[LDA] Cu₃Ti₂ in P4/nmm: magnetic moment = 0.04 μB/atom